First-principles data

compound	space group	case	functional	remark	result
Cs2Cd2Cl3Br3	P-6m2	-	GGA-PBE	-	volume per atom 35.3 Å3/atom
TaWS4	P-6m2	I substituting for S (next to 3 Ta), 1 in 16	vdW-DF	-	N(E) within ~0.4 eV of E_F 0.253 states/eV per atom
(110)-oriented BaZnF₄ surface	Cmc2₁, no. 36	film 8.0 angstroms in thickness	RPBE	-	E_vac − E_VBM 5.98 eV
(112̄0)-oriented Mg₂Sn₂As₃ surface	R3m, no. 160	film 6.1 angstroms in thickness	r2SCAN meta-GGA	-	N(E) within ~0.2 eV of E_F 0.247 states/eV per atom
VCoB2	I-4m2	-	vdW-DF-cx	doubtful: it includes the strain energy of another functional's geometry	E_f -0.64 eV per atom
(010)-oriented Al₃As₂Sb surface	Imm2, no. 44	film 18.6 angstroms in thickness	GGA-PBEsol	-	CBM depth below vacuum 4.40 eV
WSTe	R3m	sheet, 1 layer	PBE+D3(BJ)	doubtful	E_vac − E_VBM 4.34 eV
InGa₃Te₄	P3m1, no. 156	Teᵢ⁰, pure-element reservoirs, 32-atom supercell	PET-OMat-S+D3(BJ) (machine-learned potential)	-	formation energy 1.25 eV
GeSi₅N₈	I4̄, no. 82	V_N⁰ (next to 3 Si), 28 atoms per supercell	GGA-PBEsol	-	net spin magnetisation per cell 0.967 μB; highest spin moment of any atom 0.163 μB
Na₂HCl	-	(112̄0) slab, parent-cubic {110} orientation, thickness of about 7 Å, with replacement of the outermost chlorine by iodine	GGA-PBEsol	-	E_vac − E_VBM 5.26 eV
(100)-oriented ZrTiO₄ surface	C2/m, no. 12	film 5.1 angstroms in thickness	GGA-PBEsol	-	mean nearest-neighbor separation 1.957 Å; slab thickness between the outermost nuclei 3.946 Å; shortest interatomic distance 1.876 Å
InGaAsSb	R3m	(11-20) surface, 4.4 Å film	GGA-PBE	-	γ_surf 0.26 J/m^2
HfSnGe₂Si₂N₈	P1, no. 1	-	PET-OMAD-S (machine-learned potential)	-	bulk elastic modulus 156 GPa
Sn₂GeSi	R3m, no. 160	In_Sn (next to 1 Ge and 3 Si), sublattice concentration 1/14	r2SCAN meta-GGA	doubtful: it includes the strain energy of another functional's geometry	energy of substitution 0.21 eV
AlInN2	Cm	C substituting for N (site 3 of 4), 1 in 16	GGA-PBEsol	-	energy of substitution 3.74 eV
anti-CdI2-type Ti2O	P-3m1	(10-10) surface, 12.9 Å film	DFT-LDA	-	work function Φ 3.43 eV